Compound & Space group & Case & Functional & Remark & Result & experiment \\
\hline
Ge$_2$N$_2$O & Cmc2$_1$ & - & PBE & - & Hill shear modulus 59.78 GPa; VRH-averaged elastic modulus E 143.5 GPa & - \\
ReMo$_2$TaS$_8$ & P2/m & - & LDA & doubtful: it includes the strain energy of another functional's geometry & ΔE$_f$ -0.8 eV atom⁻¹ & - \\
trigonal TiGeS₃Se & P3m1 & - & PBE+D3(BJ) & - & density of states N(E) averaged over approximately E$_F$ ± 0.2 eV 0.135 states/eV per atom & - \\
MoSeTe & P$\bar{6}$m2 & -2.25% biaxial strain parallel to (0001), zero out-of-plane strain & HSE06@PBE & - & theoretical direct band gap 1.305 eV & - \\
Sc2S2Se & I-4m2 & at 3 GPa & GW (G0W0@PBE) & doubtful: the step to a band edge, which was taken from another method's bands, may not hold here & theoretical E$_{gap}$ 1.4 eV & - \\
W$_2$V & Fmmm & - & MACE-MPA-0 (machine-learned potential) & - & cell volume per atom 15 Å3/atom & - \\
Mo$_3$TaC$_4$ & Pm$\bar{3}$m & - & PBEsol & - & cell volume per atom 10 Å3/atom & - \\
elemental sulfur (S) & P3$_1$21 & - & PBE & doubtful: it relaxed to a cell whose proportions differ from the given one's by over 8% & bulk modulus K 7 GPa & S (Fddd): bulk modulus 7.61 GPa (298 K) \\